## Al [Fm3̄m], cleavage along a (111) plane doped with Rh at Al sites, 1 Rh per 4 primitive in-plane unit cells (planar density 3.63 × 10¹⁴ cm⁻²), electrically neutral cell, fracture plane between layers initially 2.30 Å apart
RPBE on rescaled r²SCAN geometries results
remark: not checked against measurements
change in rigid work of separation per Rh atom relative to the pure crystal: 0.36 eV
critical stress σ_c for rigid cleavage, estimated at the r²SCAN peak-stress opening: 12.7 GPa
relative shift of the maximum traction from the pure-crystal value, estimated at the opening of maximum traction in r2SCAN: 17.3 %

## Cu [Fm3̄m], cleavage along a (111) plane doped with Rh at Cu sites, 1 Rh per 4 primitive in-plane unit cells (planar density 4.52 × 10¹⁴ cm⁻²), electrically neutral cell, fracture plane between layers initially 2.06 Å apart
PBEsol on rescaled r²SCAN geometries results
remark: not checked against measurements
change in rigid work of separation per Rh atom relative to the pure crystal: 0.22 eV
critical stress σ_c for rigid cleavage, estimated at the r²SCAN peak-stress opening: 25.7 GPa
relative shift of the maximum traction from the pure-crystal value, estimated at the opening of maximum traction in r2SCAN: 8.4 %